Calculations on a substitutional platinum impurity at the cobalt site (next to 6 Al and 6 Co) in Al<sub>5</sub>Cu<sub>5</sub>Co<sub>2</sub> (space group P3m1) (16.7% Pt) with DFT-PBEsol yield a DOS within ~0.4 eV of E<sub>F</sub> of 0.509 states/eV per atom, a spin polarization near the Fermi level of -22.72 %, a net spin magnetic moment per cell of 4.301 μB and a max. atomic spin moment m<sub>s</sub> of 0.986 μB.
With vdW-DF-cx, we obtain for a neutral vacant gold site in ZnAu<sub>2</sub>Mg<sub>4</sub> (space group R-3m) (28-atom cell) a DOS within ~0.4 eV of E<sub>F</sub> of 0.327 states/eV per atom.
With DFT-PBEsol, we obtain for S substituting for C in Nb2GaC MAX phase (space group P63/mmc) (1 in 8) a DOS within ~0.4 eV of E<sub>F</sub> of 0.450 states/eV per atom.
With r2SCAN+rVV10, we obtain for a substitutional copper impurity at the manganese site in Fe<sub>3</sub>MnN<sub>4</sub> (space group I-42m) (1 in 4) a DOS within ~0.4 eV of E<sub>F</sub> of 0.584 states/eV per atom.
With DFT (LDA), we obtain for a neutral vacant silicon site (site 6 of 8) in GeSi<sub>4</sub>C<sub>2</sub> (space group Cm) (42-atom cell) a DOS within ~0.4 eV of E<sub>F</sub> of 0.184 states/eV per atom.
With hybrid DFT (HSE06), we obtain for a substitutional zinc impurity at the magnesium site in InYMg (space group P-62m) (11.1% Zn) a DOS within ~0.4 eV of E<sub>F</sub> of 0.204 states/eV per atom.
Calculations on GaPdLaN (space group P4/nmm) with rev-vdW-DF2 yield a DOS within ~0.4 eV of E<sub>F</sub> of 0.343 states/eV per atom.
Calculations on A15 SnV<sub>3</sub> with OFR2 yield a DOS within ~0.4 eV of E<sub>F</sub> of 1.325 states/eV per atom.
Calculations on InIr<sub>8</sub> (space group I4/mmm) with DFT (r2SCAN) yield a DOS within ~0.4 eV of E<sub>F</sub> of 1.092 states/eV per atom.
With r2SCAN+rVV10, we obtain for a neutral vacant iridium site in Co<sub>4</sub>Ir<sub>2</sub>MoTa (space group Amm2) (32-atom cell) a DOS within ~0.4 eV of E<sub>F</sub> of 0.699 states/eV per atom, a spin polarization near the Fermi level of -25.09 %, a net spin magnetic moment per cell of 13.38 μB and a max. atomic spin moment m<sub>s</sub> of 1.317 μB.
With hybrid DFT (HSE06), we obtain for a substitutional nickel impurity at the platinum site in Zn<sub>4</sub>AuPtLa<sub>2</sub> (space group Amm2) (1 in 4) a DOS within ~0.4 eV of E<sub>F</sub> of 0.418 states/eV per atom.
With DFT-PBEsol, we obtain for a substitutional tantalum impurity at the vanadium site (next to 8 Mo and 6 V) in MoV (space group Pmmn) (25% Ta) a DOS within ~0.4 eV of E<sub>F</sub> of 0.819 states/eV per atom.
Calculations on a neutral Rh-on-P antisite in BaRh2P2 (space group I4/mmm) (25-atom cell) with DFT (r2SCAN) yield a DOS within ~0.4 eV of E<sub>F</sub> of 0.395 states/eV per atom.
With r2SCAN+rVV10, we obtain for a substitutional tungsten impurity at the zirconium site in Co<sub>2</sub>ZrY (space group P4/mmm) (1 in 8) a DOS within ~0.4 eV of E<sub>F</sub> of 0.484 states/eV per atom, a spin polarization near the Fermi level of 40.71 %, a net spin magnetic moment per cell of 12.79 μB and a max. atomic spin moment m<sub>s</sub> of 1.375 μB.
With vdW-DF3-opt2, we obtain for MoVNb<sub>2</sub> (space group F-43m) a DOS within ~0.4 eV of E<sub>F</sub> of 1.198 states/eV per atom.
With DFT (r2SCAN), we obtain for Mn6Fe3Co2Ni (space group Cm) a DOS within ~0.4 eV of E<sub>F</sub> of 1.271 states/eV per atom and a mixing energy relative to Mn<sub>2</sub>FeNi and Mn<sub>2</sub>FeCo in the Cm structure of 0.324 meV per atom.
Calculations on a substitutional copper impurity at the iron site (site 1 of 2) in NiFe<sub>3</sub> (space group I4/mmm) (1 in 27) with DFT (r2SCAN) yield a DOS within ~0.4 eV of E<sub>F</sub> of 0.656 states/eV per atom, a spin polarization near the Fermi level of -59.46 %, a net spin magnetic moment per cell of 79.65 μB and a max. atomic spin moment m<sub>s</sub> of 3.027 μB.
With hybrid DFT (HSE06), we obtain for a substitutional silicon impurity at the aluminum site in Al<sub>2</sub>TaSr<sub>3</sub>O<sub>9</sub> (space group P-3m1) (1 in 6) a DOS within ~0.4 eV of E<sub>F</sub> of 0.268 states/eV per atom.
With hybrid DFT (HSE06), we obtain for a neutral H interstitial in Ca5Ge3H (space group I4/mcm) (36-atom cell) a DOS within ~0.4 eV of E<sub>F</sub> of 0.379 states/eV per atom.
With DFT (r2SCAN), we obtain for Zr3O (space group R-3c) a DOS within ~0.4 eV of E<sub>F</sub> of 0.523 states/eV per atom.
Calculations on Al<sub>4</sub>CuAgPt<sub>2</sub> (space group Pmm2) with vdW-DF3-opt2 yield a DOS within ~0.4 eV of E<sub>F</sub> of 0.294 states/eV per atom.
Calculations on Pt<sub>2</sub>Ca<sub>3</sub>Ge<sub>3</sub> (space group P2<sub>1</sub>/m) with DFT (LDA) yield a DOS within ~0.4 eV of E<sub>F</sub> of 0.503 states/eV per atom.
With DFT-PBEsol, we obtain for a substitutional indium impurity at the bismuth site (9-fold site) in Bi<sub>3</sub>La<sub>7</sub>N<sub>2</sub> (space group I4/mmm) (1 in 6) a DOS within ~0.4 eV of E<sub>F</sub> of 0.775 states/eV per atom.
Calculations on a neutral Cu vacancy (next to 4 Cu and 8 Rh) in Rh4Cu5 (space group I4/mmm) (27-atom cell) with DFT-PBEsol yield a DOS within ~0.4 eV of E<sub>F</sub> of 1.151 states/eV per atom.